Computed values

We ran DD-PBE0 on HSE06 geometries on Al-site Os in wurtzite aluminum nitride (charge -1, spin 1, about C3v symmetry, nucleus: Al with 4 N at 1.87 to 1.93 Å, 3.27 Å from the atom with the most spin, mean of 3 alike) (remark: the isotropic part lacks core polarization) and found that its isotropic ²⁷Al hyperfine coupling a is 5.30 MHz and its axial ²⁷Al hyperfine coupling b (A∥ = a + 2b) is 0.48 MHz.
When polar orthorhombic (Pca21) Hf0.5Zr0.5O2 with C on 1.56% of the anion sites and compensating vacancies on 1.56% of the O sites (stress-free, one quasi-random Hf16Zr16CO62 cell) is calculated with DFT-LDA (remark: not checked against measurements), the Hill bulk modulus is 235 GPa and the Hill shear modulus is 107 GPa.
When scission of Si3H8* into SiH3SiH2* and SiH3* on Si-terminated MoSi2 (112) in its tetragonal form, precovered with 4.0 N(CH3)2 per nm² (1.24 nm² cell) is calculated with harmonic transition-state theory on rev-vdW-DF2 (remark: this method missed its lab check on clean surfaces' barriers; only an estimate, as no saddle converged), the log10 of the forward rate constant in s⁻¹ (200 °C) is -6.0, the log10 of the forward rate constant in s⁻¹ (300 °C) is -3.0, the log10 of the forward rate constant in s⁻¹ (400 °C) is -0.9 and the log10 of the reaction probability per collision from the gas (300 °C, if the layer doesn't block it) is -16.3.
We ran RPBE on rescaled r2SCAN geometries on one additional S atom incorporated in an amorphous TiN matrix (mean over cells, without zero-point energy) (remark: not checked against measurements; a site's energy may be too low, if the glass itself settled; a most stable site has a host atom moved to another place, and a lower one may have been missed; a learned potential made the glass) and found that its solution energy at the most stable site (per atom, from triplet S2 gas) is -2.44 eV.
We ran HSE06 on r2SCAN geometries on an O atom (bonded to 2 In and 2 Zn; 3.68 Å from the defect) at interstitial H (charge +1; as a hydroxyl; nearest metals Zn at 2.4 Å, Zn at 2.6 Å, In at 2.7 Å, In at 2.9 Å and In at 2.9 Å) in amorphous oxide of In and Zn in the atomic ratio 2:1 (remark: such values missed their lab check; a learned potential made the glass) and found that its quadrupole coupling C_Q of ¹⁷O is 5.71 MHz.
When an O atom (bonded to 1 Ga and 2 Zn at 1.82 to 1.94 Å) in amorphous oxide of Ga and Zn in the atomic ratio 5:1 (defect-free, quenched sample 7) is calculated with r2SCAN meta-GGA (remark: such values missed their lab check; a learned potential made the glass), the quadrupole coupling C_Q of ¹⁷O is 4.74 MHz and the field-gradient asymmetry η is 0.62.
When gaseous Fe(cod) (name: (1,5-cyclooctadiene)iron) is calculated with ωB97M-V//ωB97X-D3(BJ) (remark: not checked against measurements; spin-contaminated), the vertical ionization energy is 5.47 eV and the adiabatic ionization energy is 5.12 eV.
We ran LAK ΔSCF on r2SCAN geometries on a metal with a share of the trapped electrons at an O vacancy holding one H (charge -1; with two electrons trapped on metals) in amorphous 1:1:2 indium-gallium-zinc oxide (remark: not checked against measurements; a learned potential made the glass; some sites may ionize in a larger cell; some sites include a lasting rearrangement of the glass; most sites are probably less stable than at charge +1) and found that its scatter (1σ) of the core-level Ga 2p binding-energy shift (over 12 sites where that is Ga) is 0.26 eV and its scatter (1σ) of the core-level In 3d binding-energy shift (over 23 sites where that is In) is 0.25 eV.
We ran r2SCAN molecular dynamics on the recoil ejection of WCl from the surface of (110) surface of tungsten, initially bare, with 3.5 chlorine atoms added per square nanometer (kick along the outward normal to the group WCl as a whole with ligands that it shared with its neighbours, which has 10 W-W and 2 Cl-W bonds to the surface and whose W lies 1.91 Å below the highest atom, 0.85 nm² cell at 0 K) (remark: this method missed its lab check on differences between elements' cohesive energies; the threshold for a recoil of one of its atoms alone could be quite different) and found that its threshold recoil energy is 12.1 eV and its ratio of the threshold recoil energy to the frozen-atom removal energy is 1.12.
When B diffusion in bulk hcp Ru is calculated with r2SCAN meta-GGA (remark: this method missed its lab check), the migration barrier of the interstitial B is 1.75 eV.
We ran DD-PBE0 on HSE06 geometries on Si-site P in zircon (ZrSiO4) (charge -2, spin 1/2, about C1 symmetry, nucleus: O with 1 P at 1.66 Å and 2 Zr at 2.10 to 2.22 Å, 1.66 Å from the atom with the most spin) (remark: this charge is never the stable one) and found that its isotropic ¹⁷O hyperfine coupling a is -56.6 MHz, its axial ¹⁷O hyperfine coupling b (A∥ = a + 2b) is -15.3 MHz, its quadrupole coupling eQVzz/h of ¹⁷O is -3.14 MHz and its net spin on the atom (in its Voronoi cell) is 0.102 electrons.
When an ordered monolayer of the phosphonic acid C12H27O3P (R-PO(OH)2 → RPO3* + H2, R = dodecyl) on bare Ir(111) substrate (4.49 molecules per nm², 2 per cell) is calculated with optB88-vdW on rev-vdW-DF2 geometries (remark: not checked against measurements; noisy by about 0.05 eV), the work function of the uncoated surface is 5.77 eV.
When the etch step (*O)3SiF + H(g) → (*O)2SiF• + *OH (H• breaking the Si-O back bond, from the O side) on SiO2(101) (α-cristobalite, 4.9 F/nm²) (1.63 nm² cell) is calculated with HSE06-D3(BJ)//r2SCAN+rVV10, the computed gap of the thin slab with its surface states (before the step) is 8.23 eV, the highest occupied level of the slab (before the step, relative to vacuum) is -10.30 eV, the lowest unoccupied level of the slab (before the step, relative to vacuum) is -2.07 eV, the computed gap of the thin slab with its surface states (at the transition state) is 3.17 eV and the computed gap of the thin slab with its surface states (with the products adsorbed) is 3.44 eV.
We ran HSE06 on r2SCAN+rVV10 geometries on wurtzite AlN co-doped with Zn (8.33% of cation sites) and Ti (8.33% of cation sites) ((0001) film at +2% biaxial strain, one quasi-random Al40Zn4Ti4N48 cell, lowest unconstrained path found for polarization reversal in 48 formula units) (remark: not checked against measurements) and found that its switching barrier is 70.1 meV per formula unit.
When the N-Si pair (N(O)–Si(Y)) in cubic yttrium(III) oxide in No. 206 (charge 0, C1 symmetry, local vibrational mode: the highest of 4, mainly a stretch of Si-N) is calculated with r2SCAN meta-GGA (remark: its lab check passed, but had no case like this), the harmonic wavenumber is 795 cm-1, the harmonic wavenumber (¹⁵N in place of ¹⁴N at the defect's N) is 779 cm-1 and the harmonic wavenumber (³⁰Si in place of ²⁸Si at the defect's Si) is 787 cm-1.
When the aqueous cleavage of the Ge-Si bond of Ge(OH)3-SiH3 (a cluster model of SiGe) by water (helped by H3PO4) (3 further explicit waters, etchant at 1 mol/L, direct path with no adduct) is calculated with PBE0-D3(BJ)/SMD//B3LYP-D4 (remark: this method missed its lab check; the change with temperature is unreliable; ωB97M-V's barriers for Ge and SiGe are far above those from measured etch rates), the log10 of the Eyring rate per bond in s⁻¹ (80 °C, 1 mol/L of etchant) is -14.2 and the log10 of the Eyring rate per bond in s⁻¹ (160 °C, 1 mol/L of etchant) is -11.0.
When Bi at the coincidence interface of Mo(001) with TiN(001) (most stable site, one solute atom per 0.79 nm², matched at 8:9 surface cells, rotated by 45°, TiN strained by -0.7% and -0.7%) is calculated with r2SCAN meta-GGA (remark: an idealized interface, with no sites tried inside the TiN), the shortest Bi-Ti distance from the solute is 2.77 Å, the shortest Bi-Mo distance from the solute is 2.85 Å, the shortest Bi-N distance from the solute is 3.33 Å, the Bader charge of the Bi solute is -0.45 e and the Voronoi volume of the Bi solute is 19.8 Å³.
When an In atom (with a share of the trapped electrons; neighbours O at 2.12, 2.18, 2.28 and 2.30 Å; nearest metal Zn at 2.86 Å; 1.71 Å from the defect) at an O vacancy with one H 2.4 Å away (charge -1; as H on metal; the missing O was bonded to 1 In and 3 Zn; the metals nearest to the vacant site are In at 1.7 Å, Zn at 1.8 Å, Zn at 2.0 Å, Zn at 2.3 Å and In at 3.3 Å) in amorphous oxide of In and Zn in the atomic ratio 1:3 is calculated with LAK on r2SCAN geometries (remark: such values missed their lab check, which had only other elements; a learned potential made the glass; it may ionize in a larger cell; metals trap two of the electrons, and in HSE06 such forms are almost never as stable as charge +1), the quadrupole coupling C_Q of ¹¹⁵In is -266 MHz and the field-gradient asymmetry η is 0.85.
When the gas-phase dissociative ionization e⁻ + TiF2(NMe2) → TiF2 + NMe2⁺ (rearranged) + 2 e⁻ is calculated with ωB97M-V//ωB97X-D3(BJ) (remark: not checked against measurements), the thermochemical threshold energy at 0 K is 9.34 eV.
We ran r2SCAN meta-GGA on a Zn atom (bonded to 3 O and 1 H; to 3 O without the defect; 1.82 Å from the defect) at interstitial H (charge -1; as H on metal; nearest metals Ga at 1.6 Å, Zn at 1.8 Å, Zn at 3.0 Å, Ga at 3.4 Å and Ga at 3.4 Å) in amorphous Ga-Zn oxide (Ga:Zn = 2:1) (remark: such values missed their lab check; a learned potential made the glass; usually not the lowest form at this charge) and found that its quadrupole coupling C_Q of ⁶⁷Zn is 27.6 MHz and its field-gradient asymmetry η is 0.70.
We ran LAK on r2SCAN geometries on bulk AlP (F-43m) in which Te substitutes for 6.25% of the P (N_Te = 1.5×10²¹ cm⁻³) (periodic array of neutral dopants, at the undoped r2SCAN lattice, no spin-orbit coupling) (remark: not checked against measurements) and found that its Fermi level above the conduction band edge (undoped host with as many electrons in rigid bands) is 0.477 eV and its density of states at the Fermi level (undoped host with as many electrons in rigid bands) is 5.8e+21 per eV per cm³.
We ran r2SCAN on r2SCAN+rVV10 geometries on a C atom (bonded to H, O and 2 C) of intact adsorbed iPrOH on clean InP(110) surface (coverage 0.68 per nm²) and found that its Bader charge of C (ground state) is 0.47 e, its Bader charge of C (with the core hole, counting its charge) is -0.61 e and its adsorbate's gain of Bader electrons with the core hole (which overstates the charge transfer) is 0.15.
When a Ga atom (neighbours O at 1.82, 1.89 and 1.89 Å; H at 1.58 Å; nearest metal In at 2.87 Å; 1.58 Å from the defect) at an O vacancy holding one H (charge 0; as H on metal; the missing O was bonded to 1 In and 2 Ga; nearest metals Ga at 1.8 Å, Ga at 1.9 Å, In at 2.5 Å, In at 3.3 Å and Ga at 3.4 Å) in amorphous oxide of In and Ga in the atomic ratio 1:2 is calculated with r2SCAN meta-GGA (remark: a learned potential made the glass; this form is never the stable one in HSE06), the net s spin on the atom (in its PAW sphere) is 0.034 electrons, the net p spin on the atom (in its PAW sphere) is 0.036 electrons and the net d spin on the atom (in its PAW sphere) is 0.002 electrons.
When W on Si's site in TiSi2 in Cmcm (the lowest of the inequivalent sites) is calculated with r2SCAN meta-GGA (remark: not checked against measurements), the solution energy (against bulk W and bulk Si) is 1.77 eV.